DFT results

B2GP-PLYP-D3(BJ)//ωB97X-D3(BJ) predicts that the gas-phase ion-pair formation e⁻ + AlMe2(OMe) → AlMe(OMe)⁺ + CH3⁻ + e⁻ (remark: not checked against measurements) has a minimum energy thermochemically required for the reaction at 0 K of 9.80 eV. PBE0-D3(BJ)//ωB97X-D3(BJ) predicts that dissociative ionization of gas-phase MoO<sub>2</sub>ClI by electron impact to give MoO<sub>2</sub>Cl⁺ + I + 2e⁻ (remark: not checked against measurements) has a minimum energy thermochemically required for the reaction at 0 K of 12.25 eV. PBE0-D3(BJ)//ωB97X-D3(BJ) predicts that CH<sub>3</sub>⁻ formation from CF<sub>3</sub>CH<sub>2</sub>CH<sub>3</sub> by gas-phase DEA with loss of neutral CF<sub>3</sub>CH<sub>2</sub> (parent molecule: 1,1,1-trifluoropropane) (remark: not checked against measurements) has a minimum energy thermochemically required for the reaction at 0 K of 3.95 eV. r2SCAN-D4//ωB97X-D3(BJ) gives the gas-phase ion-pair formation e⁻ + dmae → (CH3)2NCH2CH2⁺ (rearranged) + O⁻ + e⁻ (parent molecule: 2-dimethylaminoethoxyl radical) (remark: not checked against measurements) a minimum energy thermochemically required for the reaction at 0 K of 7.53 eV. B2GP-PLYP-D3(BJ)//ωB97X-D3(BJ) gives the gas-phase dissociative electron attachment e⁻ + PH(NMe2) → PH⁻ + NMe2 (remark: not checked against measurements) a minimum energy thermochemically required for the reaction at 0 K of 2.01 eV. B2GP-PLYP-D3(BJ)//ωB97X-D3(BJ) gives dissociative electron attachment to gas-phase CH<sub>2</sub>F yielding CH<sub>2</sub>⁻ + F (remark: not checked against measurements) a minimum energy thermochemically required for the reaction at 0 K of 4.53 eV. PBE0-D3(BJ)//ωB97X-D3(BJ) gives electron ionization of gaseous B(SiH<sub>3</sub>)<sub>2</sub> with neutral loss of B(SiH<sub>3</sub>) to leave SiH<sub>3</sub>⁺ and 2 free electrons (remark: not checked against measurements; a structure keeps a stray imaginary mode) a minimum energy thermochemically required for the reaction at 0 K of 11.75 eV. r2SCAN-D4//ωB97X-D3(BJ) predicts that the gas-phase dissociative electron attachment e⁻ + CoF2Cl → CoF2⁻ + Cl (remark: not checked against measurements) has a minimum energy thermochemically required for the reaction at 0 K of 0.62 eV.